{"compound": "O vacancy with extra NH, near the a-Al2O3/a-In3GaZn2O8 interface", "system": "0.4 angstroms inside the In3GaZn2O8 (amorphous) from interface 1", "method": "TASK", "remark": "one site in one model; shallow levels aren't counted; the passivant doesn't stay bonded at the defect; includes a wider rearrangement of the stack; a more oxidized form may be more stable", "energetically favored charge state with the Fermi level at the top of the valence band of amorphous In3GaZn2O8 [e]": 6}